First-principles data

strained cells' levels (r2SCAN, without spin-orbit coupling) run on scheelite-type lutetium vanadate finished: deformation potential constant E1 for electrons = 1.1 eV